Computed values

* NiPt (No. 198): DFT (r2SCAN) (remark: doubtful: the cell is unstable against strain in DFT) Hill shear modulus 14.90 GPa, Hill-averaged Young's modulus 43.63 GPa, second-order elastic constant C11 217.4 GPa, second-order elastic constant C12 193.1 GPa, second-order elastic constant C44 17.08 GPa, Poisson's ratio from the Hill-averaged bulk and shear moduli 0.464
* MoPdSi (No. 62): HSE03 near-Fermi-level density of states (DOS, window half-width ≈ 0.4 eV) 0.513 states/eV per atom
* Ag3Y4Zn (No. 123): DFT (LDA) (remark: doubtful: it includes the strain energy of another functional's geometry) formation energy per atom -0.34 eV per atom
* Ga4PAs3 (Amm2): DFT (r2SCAN) CBM effective mass 0.08 mₑ [experimental value: GaP0.25As0.75 (alloy, F-43m): electron mass = 0.15 m_e (5.7e+18 carriers per cm³, 300 K, n-type, reflectivity and Faraday rotation)]